{"formula": "Pt", "sg": "#225", "case": "in shear on (111) along [1-10], other stresses relaxed", "xc": "DFT-PBEsol", "remark": "sensitive to the electronic smearing", "true shear stress (at 7% shear strain) [GPa]": 1.95, "true shear stress (at 10.5% shear strain) [GPa]": 1.14}
{"formula": "amorphous In-Ga-Zn-O (In:Ga:Zn = 5:1:6)", "case": "Zn atom (bonded to 5 O; 3.66 Å from the defect) at an O vacancy holding two H (charge 0; as two H on metals; the missing O was bonded to 1 In, 1 Ga and 1 Zn; nearest metals Zn at 1.9 Å, Ga at 1.9 Å, In at 2.3 Å, Zn at 3.4 Å and Zn at 3.5 Å)", "xc": "LAK on r2SCAN geometries", "remark": "such values missed their lab check; a learned potential made the glass", "quadrupole coupling C_Q of ⁶⁷Zn [MHz]": -24.7}